DFT results

* YCuSe$_2$ (P2/m): r²SCAN volume per atom 23 Å3/atom
* Sb$_4$SiSe$_4$S$_4$ (Imm2): TPSSh energy at which optical absorption first reaches 10 per micrometre 2.119 eV, 589 nm reflectivity 36.57 %, real part of the complex refractive index at 589 nm 4.007, extinction coefficient κ (λ = 589 nm) 0.450, real part of the complex refractive index at 193 nm 1.345, extinction coefficient κ (λ = 193 nm) 2.158
* Nb$_{12}$Pd$_3$In (Pmmm): r²SCAN lattice parameter a 5.193 Å, b-axis lattice constant 5.195 Å, cell parameter along the c axis 10.46 Å
* 15R-silicon carbide, Cr incorporated on the Si sublattice (Cr$_{Si}$) (site 5 of 5), 1 out of 35: HSE06 calculated largest energy gap near the Fermi level 2.594 eV, calculated occupied-unoccupied gap 2.594 eV, total spin moment m$_s$ of the cell 2 Bohr magnetons, maximum spin magnetic moment on a single atom 1.946 Bohr magnetons; vs expt.: undoped SiC (15R, R3m): band gap 2.99 eV